Simulation summary

Task: estimate the r2SCAN on HSE06 geometries result for substitutional rhenium on the titanium site in tetragonal strontium titanium trioxide (charge +2, spin 1/2, about C1 symmetry, nucleus: Sr with 12 O at 2.64 to 2.94 Å, 3.43 Å from the atom with the most spin) (remark: some of the distortion may be the host's own; the isotropic part lacks core polarization).
Answer: a_iso(⁸⁷Sr) -0.87 MHz and b(⁸⁷Sr) (hyperfine convention A∥ = a + 2b) -0.12 MHz

Task: estimate the r2SCAN on HSE06 geometries result for a strontium–yttrium defect pair (Sr(Hf)–Y(Hf)) in ordered Hf0.5Zr0.5O2 (space group Pc) (polar orthorhombic phase, Hf and Zr in alternate (001) planes, charge 0, spin 1/2, about C1 symmetry, nucleus: Sr with 8 O at 2.34 to 2.86 Å, part of the defect, 2.45 Å from the atom with the most spin) (remark: a lower, rearranged state exists; the isotropic part lacks core polarization).
Answer: a_iso(⁸⁷Sr) 0.90 MHz and b(⁸⁷Sr) (hyperfine convention A∥ = a + 2b) -0.63 MHz